Calculated properties

1. AlN, As-for-Al substitution (As_Al), charge +1, spin 1/2, about Cs symmetry, nucleus: Al with 4 N at 1.88 to 1.90 Å, 7.71 Å from the atom with the most spin, mean of 2 alike: hybrid DFT (HSE06) (remark: this charge is never the stable one; rough, as it's sensitive to the k-mesh; the isotropic part lacks core polarization) smallest-magnitude principal value of the ²⁷Al hyperfine tensor 5.51 MHz, ²⁷Al principal hyperfine constant A_ii (middle in magnitude) 5.52 MHz, largest-magnitude principal value of the ²⁷Al hyperfine tensor 6.36 MHz
2. alpha-Al₂O₃ (R3̄c), vacancy–C defect pair (Vac_Al–C_Al), charge +1, spin 3/2, about C1 symmetry, nucleus: Al with 6 O at 1.83 to 1.98 Å, 1.87 Å from the atom with the most spin: hybrid DFT (HSE06) (remark: a state with opposed spins is lower; the ground state is unsure; the isotropic part lacks core polarization) smallest-magnitude principal value of the ²⁷Al hyperfine tensor -8.11 MHz, ²⁷Al principal hyperfine constant A_ii (middle in magnitude) -9.01 MHz, largest-magnitude principal value of the ²⁷Al hyperfine tensor -9.46 MHz